First-principles data

low-density amorphous structure of InGaZnO$_4$ at 4.75 grams per cubic centimetre, O atom (bonded to 1 In, 1 Ga and 1 Zn at 1.87 to 2.10 Å), defect-free, melt-quenched sample 7 by DFT (r2SCAN) (remark: such values missed their lab check; a learned potential made the glass) → ¹⁷O C_Q 4.96 MHz, quadrupolar asymmetry parameter η$_Q$ 0.17